First-principles data

Al2V3Ti5N6 (No. 156); LDA; density of states within about 0.4 eV of the Fermi level 0.500 states/eV per atom
Ga5InN5As (No. 8), neutral N vacancy (V(N)) (site 1 of 5), 36-atom cell; r2SCAN; density of states within about 0.4 eV of the Fermi level 0.103 states/eV per atom
Zn4Zr3Se (No. 140), Mg on the Zn site (Mg(Zn)), 1 in 16; HSE06; density of states within about 0.4 eV of the Fermi level 0.415 states/eV per atom
Cu7Ag3 (No. 166), Mn on the Cu site (Mn(Cu)) (site 1 of 4), 4.76% Mn; r2SCAN; density of states within about 0.4 eV of the Fermi level 0.294 states/eV per atom; spin polarisation near the Fermi level -4.51 %; net spin moment of the cell 4.308 μB; largest spin moment on one atom 4.084 μB
ScCo4Al8 (Immm); PBEsol (remark: doubtful: it relaxed to a cell whose proportions differ from the given one's by over 8%); density of states within about 0.4 eV of the Fermi level 0.701 states/eV per atom
MnB (Cmcm), Cr substituting for Mn, 1 in 12; PBEsol; density of states within about 0.4 eV of the Fermi level 0.716 states/eV per atom; spin polarisation near the Fermi level 27.38 %; net spin moment of the cell 17.63 μB; largest spin moment on one atom 1.677 μB
HfTiCN (No. 99), Zr on the Ti site (Zr(Ti)) (next to 5 C and 1 N), 1 in 12; r2SCAN; density of states within about 0.4 eV of the Fermi level 0.276 states/eV per atom
In4Mg6Ca (No. 187), neutral Mg vacancy (V(Mg)) (11-fold site), 33-atom cell; SCAN+rVV10; density of states within about 0.4 eV of the Fermi level 0.364 states/eV per atom